{"formula": "YGeO6As", "sg": "P2_1/m", "xc": "r2SCAN meta-GGA", "net spin moment [μ_B/atom]": 0.00}
{"formula": "Ni3Mn4As4", "sg": "P-43m", "xc": "r2SCAN meta-GGA", "net spin moment [μ_B/atom]": 1.47}
{"formula": "WCrS4", "sg": "P-6m2", "xc": "r2SCAN+rVV10", "maximum on-site magnetic moment [μB]": 1.65, "net magnetization [T]": 0.00, "unsigned degree of spin polarisation at E_F [%]": 0.00, "ferromagnetic stabilization energy relative to the lowest competing magnetic order [meV per magnetic atom]": -170}
{"formula": "Mo8Hg3Se16", "sg": "R-3m", "xc": "HSE06 with spin-orbit coupling", "E_g(HSE06) − E_g(HSE06+SOC) [eV]": 0.04}